First-principles data

Task: estimate the rev-vdW-DF2 result for CH3C(C)N adsorbed on Al-terminated Al3Ta(110).
Answer: C-N bond length within the adsorbate 1.39 Å